Computed values

HSE06 hybrid DFT predicts that orthorhombic WAlO4 in No. 65 (-2% biaxial strain in the (001) plane) has a lowest optical phonon at the zone centre (negative if imaginary) of 142.9 cm⁻¹.
r2SCAN+rVV10 gives monoclinic PbFe2I6 in No. 12 a largest spin moment on one atom of 3.574 μB.
r2SCAN meta-GGA gives trigonal Cd3Mg3Se5Te in No. 156 a lattice constant a of 4.338 Å, a lattice constant c of 21.14 Å, a density of 4.495 g/cm³ and a mean distance to the nearest neighbour of 2.620 Å.
PET-MAD-S 1.6 (machine-learned potential) gives monoclinic Mg4TaNbN6 in No. 8 a bulk modulus of 118 GPa.